Calculated properties

Q: What does r2SCAN give for Mn2SnS4 (Cmmm)?
A: The maximum local moment m_max is 4.33 Bohr magnetons, the μ0M is 0.00 T and the energy gain of the FM state over the most stable alternative spin configuration is -94 meV per magnetic atom.

Task: estimate the r2SCAN result for Ti3Ni3Si2B (P-62m).
Answer: heat of formation -0.71 eV per atom

Q: What does r2SCAN give for Rb2CdPdF6 (Fm-3m)?
A: The volume per atom is 16.7 Å³ per atom.

Q: What does PBE give for Cr3As (Pm-3n)?
A: The shear modulus is 122 GPa and the modulus of elasticity is 312 GPa.

Task: estimate the r2SCAN result for HfWBe4C4 (P63/mmc).
Answer: volume per atom 8.6 Å³ per atom

Task: estimate the r2SCAN result for NaMn3O6 (Cmcm) (metal: Na, role: cathode, start: crystal).
Answer: specific capacity for sodium down to 1.5 V 189 mAh/g and ΔV/V (Na half-cell, discharged to 1.5 V) 6 %

Q: What does r²SCAN+U give for MnReO4 (P-1)?
A: The mass density is 7.50 g cm⁻³.

Task: estimate the HSE06 result for Tl2AuInSe4 (I4/mcm).
Answer: calculated direct band gap 0.97 eV